Calculated properties

wurtzite AlN, Co atom occupying an Al lattice site (Co_Al), charge 0, spin 2, about Cs symmetry, nucleus: Al with 4 N at 1.88 to 1.90 Å, 3.09 Å from the atom with the most spin / HSE (remark: the isotropic part lacks core polarization) / ²⁷Al Fermi contact coupling A_iso: 1.45 MHz / ²⁷Al dipolar hyperfine coupling b (A_∥ = a_iso + 2b): 0.75 MHz